a (101̄1) grain boundary in ruthenium doped interstitially with sulfur at position 1 was studied in r²SCAN (on a learned potential's structure), where its area-specific resistance (ASR) equals 0.6985 fΩ m².